Calculated properties

r²SCAN+D3(BJ) gives Mg3N2 (P63/mmc) an atomic volume of 12.3 A^3/atom.
HSE06 gives MgCu2SiSeTe3 (Cm) (+1.5% biaxial strain in the (001) plane) a length of lattice vector a of 8.655 Å, a unit-cell parameter b of 8.696 Å, a cell length c of 7.103 Å, a crystal density of 4.970 g/cm3, a ⟨d_NN⟩ of 2.477 Å and a minimum first-shell distance around Se of 2.323 Å.